[r²SCAN] MnZrGeN3 (P6_3mc): ΔHf = -0.8 eV per atom
[r2SCAN+rVV10] YAuF6 (P4/mnc): ΔHf = -2.8 eV per atom
[r²SCAN] GaTcO4 (I4_1md): ΔHf = -1.8 eV per atom
[r²SCAN] Au2RuO5 (Imma): ΔHf = -0.5 eV per atom
[r2SCAN+rVV10] ScCoNi3As4 (Pm): ΔHf = -0.5 eV per atom
[r2SCAN+rVV10] Sn2IrO6 (R-3m): ΔHf = -1.4 eV per atom
[r²SCAN] MoNi4P (Cmcm): ΔHf = -0.2 eV per atom
[r²SCAN] Nb6Mn6BeSi4B (P-62m): ΔHf = -0.5 eV per atom
[r²SCAN] Mo3Mn (P4/mmm): ΔHf = 0.1 eV per atom
[r²SCAN] Mn4IrPd3 (P4mm): ΔHf = -0.4 eV per atom
[r²SCAN] C15 Laves phase CeIr2: ΔHf = -0.8 eV per atom
[r²SCAN] CdCoS2 (R3m): ΔHf = -0.6 eV per atom
[r2SCAN+U+rVV10] FeSeF7 (R3m): ΔHf = -2.1 eV per atom
[r2SCAN+rVV10] Sc3HO2S2 (P3m1): ΔHf = -2.7 eV per atom
[HSE] Bi2VO5 (Pbcn): ΔHf = -1.6 eV per atom
[r2SCAN+rVV10] Rb2CrTe2 (Cmce): ΔHf = -0.7 eV per atom